When Nb2Co2Zn (P4/mbm) is calculated with DFT (r2SCAN), the states at the Fermi level is 0.40 per eV per atom.

We ran DFT (r2SCAN) on tetragonal Zn<sub>4</sub>Pt<sub>2</sub>Y (P4<sub>2</sub>/mnm) and found that its wavelength (dip in reflectance) is 410 nm and its reflectance (dip in reflectance) is 46 %.